DFT results

Calculations on a neutral carbon vacancy defect (Vac$_\text{C}$) (site 1 of 2) in C3 Hf1 Ta2 (Immm, orthorhombic) (30-atom cell) with vdW-DF-C09 yield a density of states within about 0.4 eV of the Fermi level of 0.269 states/eV per atom.
Calculations on Mo2 O9 Re1 (P$\bar{3}$m1, trigonal) with DFT (r2SCAN) yield a density of states within about 0.4 eV of the Fermi level of 0.135 states/eV per atom.
With AM05, we obtain for a neutral indium self-interstitial (In$_\text{i}$) in NaCl-type InTe (32-atom cell) a density of states within about 0.4 eV of the Fermi level of 0.433 states/eV per atom.
Calculations on Ag2Mg2CO (R3m) (under -0.8% of biaxial strain in the (0001) plane (on the ordered crystal's own axes)) with DFT (PBEsol) yield a density of states within about 0.4 eV of the Fermi level of 0.295 states/eV per atom.
Calculations on Ag1 O1 P1 Th1 (P4/nmm, tetragonal) with AM05 yield a density of states within about 0.4 eV of the Fermi level of 0.034 states/eV per atom.
With DFT (PBE), we obtain for a neutral tungsten-on-hafnium antisite defect (W$_\text{Hf}$) (3-fold site) in Al1 C3 Hf2 W2 (P$\bar{3}$m1, trigonal) (48-atom cell) a density of states within about 0.4 eV of the Fermi level of 0.367 states/eV per atom.
Calculations on Bi substituting for Mo (site 2 of 2) in WMo2ReS8 (Pmm2) (1 in 4) with DFT (PBE) yield a density of states within about 0.4 eV of the Fermi level of 0.410 states/eV per atom.
With DFT (PBE), we obtain for N3 Nb1 Ti1 Zr1 (Imm2, orthorhombic) a density of states within about 0.4 eV of the Fermi level of 0.422 states/eV per atom.
With revPBE, we obtain for a strontium dopant on a barium site (Sr$_\text{Ba}$) in Ba1 Pt1 Si3 (I4mm, tetragonal) (1 in 5) a density of states within about 0.4 eV of the Fermi level of 0.320 states/eV per atom.
With PBE+SOC, we obtain for Nb substituting for Ti in a sheet of ZrTiSe4 (25% Nb) (remark: doubtful: the average over energy may be far from the value at the Fermi level itself, and can even change the other way) a density of states within about 0.4 eV of the Fermi level of 0.285 states/eV per atom.
With DFT (PBEsol), we obtain for Mn2 S4 Zn1 (I4$_{1}$/amd, tetragonal) a density of states within about 0.4 eV of the Fermi level of 0.566 states/eV per atom, a spin polarisation near the Fermi level of -74.66 % and a largest spin moment on one atom of 1.924 μB.
Calculations on a neutral Ru vacancy (next to 4 Nb and 8 Ru) in TaNbRu6 (P4/mmm) (32-atom cell) with rev-vdW-DF2 yield a density of states within about 0.4 eV of the Fermi level of 1.063 states/eV per atom.
With DFT (PBE), we obtain for a neutral platinum vacancy defect (Vac$_\text{Pt}$) in Ag1 Pt2 Zn1 (Pmmm, orthorhombic) (under +1% of biaxial strain in the (100) plane ({100} on the underlying tetragonal axes), 32-atom cell) a density of states within about 0.4 eV of the Fermi level of 0.379 states/eV per atom.
With DFT (PBE), we obtain for a vanadium dopant on a hafnium site (next to 4 N and 2 O) in Hf5 N5 O2 (C2/m, monoclinic) (1 in 15) a density of states within about 0.4 eV of the Fermi level of 0.144 states/eV per atom, a spin polarisation near the Fermi level of 35.99 % and a net spin moment of the cell of 1.772 μB.
Calculations on Nb1 O4 Ti1 (Cmmm, orthorhombic) with DFT (PBEsol) (remark: doubtful) yield a density of states within about 0.4 eV of the Fermi level of 0.470 states/eV per atom.
With DFT (r2SCAN), we obtain for W substituting for Ta in TaNbC2 (R-3m) (1 in 8) a density of states within about 0.4 eV of the Fermi level of 0.332 states/eV per atom.
Calculations on Pd2Si (I4/mmm) (under +1.5% of biaxial strain in the (001) plane) with DFT (PBEsol) yield a density of states within about 0.4 eV of the Fermi level of 0.419 states/eV per atom.
Calculations on CuS2 (Pa-3) with DFT (r2SCAN) yield a density of states within about 0.4 eV of the Fermi level of 0.493 states/eV per atom.
Calculations on a neutral cobalt vacancy defect (Vac$_\text{Co}$) in Ag1 Co1 (R$\bar{3}$m, rhombohedral) (32-atom cell) with DFT (PBEsol) yield a density of states within about 0.4 eV of the Fermi level of 1.100 states/eV per atom, a spin polarisation near the Fermi level of -73.63 %, a net spin moment of the cell of 25.56 μB and a largest spin moment on one atom of 1.827 μB.
Calculations on a neutral nitrogen self-interstitial (N$_\text{i}$) in C1 N1 Nb1 Ta1 (P3m1, trigonal) (36-atom cell) with DFT (PBEsol) yield a density of states within about 0.4 eV of the Fermi level of 0.397 states/eV per atom.
Calculations on an antimony dopant on a silicon site (Sb$_\text{Si}$) (12-fold site) in C49 TiSi$_{2}$ (Cmcm, orthorhombic) (5% Sb) with DFT (r2SCAN) yield a density of states within about 0.4 eV of the Fermi level of 0.320 states/eV per atom.
With DFT (LDA), we obtain for a neutral indium vacancy defect (Vac$_\text{In}$) in In1 Tl5 Y2 (I4/mmm, tetragonal) (32-atom cell) a density of states within about 0.4 eV of the Fermi level of 0.544 states/eV per atom.
With DFT (PBEsol), we obtain for C1 N2 Zr3 (P2$_{1}$/m, monoclinic) a density of states within about 0.4 eV of the Fermi level of 0.284 states/eV per atom.
With DFT (PBE), we obtain for a bismuth dopant on a niobium site (Bi$_\text{Nb}$) in WC-type NbN (P$\bar{6}$m2, hexagonal) (25% Bi) a density of states within about 0.4 eV of the Fermi level of 0.378 states/eV per atom.
With DFT (r2SCAN), we obtain for a neutral silicon vacancy defect (Vac$_\text{Si}$) (3-fold site) in C1 Ge1 Si2 (P6$_{3}$mc, hexagonal) (32-atom cell) a density of states within about 0.4 eV of the Fermi level of 0.166 states/eV per atom.
Calculations on Pb substituting for Al in Zr2AlAsTe2 (P-4m2) (1 in 4) with DFT (PBE) yield a density of states within about 0.4 eV of the Fermi level of 0.296 states/eV per atom.
Calculations on Ag6 In1 Sn1 (Pmm2, orthorhombic) with DFT (PBE) yield a density of states within about 0.4 eV of the Fermi level of 0.310 states/eV per atom.
With DFT (PBE), we obtain for Mn substituting for Ti (6-fold site) in Ti2NbCAs2 (P3m1) (1 in 8) a density of states within about 0.4 eV of the Fermi level of 0.573 states/eV per atom.
With DFT (PBE), we obtain for a phosphorus dopant on a sulfur site (P$_\text{S}$) (site 3 of 3) in Hf1 S3 Se7 Ti4 (P3m1, trigonal) (16.7% P) a density of states within about 0.4 eV of the Fermi level of 0.311 states/eV per atom.